Simulation summary

Compound; Space group; Functional; Enthalpy of formation [eV atom⁻¹]
Hf4VFe5; P4/mmm; DFT-r2SCAN; -0.09
TiMoSi4; C2/m; DFT-r2SCAN; -0.41